Calculated properties

At the PET-MAD, harmonic, on a structure that the potential relaxed and DFT didn't level, cubic AlAs shows a TO phonon frequency at Γ of 353 cm^-1. As measured, it has a zone-centre TO phonon of 363 cm⁻¹.
At the G0W0 from r2SCAN level, monoclinic GaTe (C2/m) (at the r2SCAN+rVV10 geometry) shows a calculated minimum direct band gap of 1.95 eV. In the lab, it shows a band gap of 1.66 eV (layered, 300 K).